DFT results

the reaction Rh(CH2CHCHCH2)(Cp)* → Rh(CH2CHCCH2)(Cp)* + H* on Rh(111) precovered with 1.9 (Cp) per nm² (slab area 1.57 × 10⁻¹⁴ cm² per cell) was studied in harmonic transition-state theory on rev-vdW-DF2 (remark: this method missed its lab check on clean surfaces' barriers; DFT didn't follow the whole path; may be too fast, as any rise to the separated fragments isn't counted), where its log10(s$_{r}$) at 300 °C, with s$_{r}$ the reactive sticking coefficient without blocking by the layer equals 0.0.
the elementary step Ru(dmbd)(CO)$_{3}$* → Ru(CO)$_{3}$* + dmbd* on NH-precovered Ru(10$\bar{1}$5) (5.9 NH/nm²) (1.69 nm² cell, dmbd: 2,3-dimethylbutadiene) was studied in harmonic transition-state theory on r²SCAN+rVV10//rev-vdW-DF2 (remark: the same calculation in rev-vdW-DF2 missed its lab check on clean surfaces' barriers; the layer rearranges into a higher form than its reference, and a lower one may exist; the search may have missed a lower arrangement of the layer; may be too fast, as any rise to the separated fragments isn't counted), where its log10(s$_{r}$) at 300 °C, with s$_{r}$ the reactive sticking coefficient without blocking by the layer equals 0.0.
the transfer of one oxygen atom from HCOOH* to the surface, leaving CHOH*, on Ir(111) initially covered with 1.2 EtCp groups/nm² (slab area 1.61 × 10⁻¹⁴ cm² per cell) was studied in harmonic transition-state theory on rev-vdW-DF2 (remark: this method missed its lab check on clean surfaces' barriers; any barrier to entering the layer is left out), where its log10(s$_{r}$) at 300 °C, with s$_{r}$ the reactive sticking coefficient without blocking by the layer equals -5.6.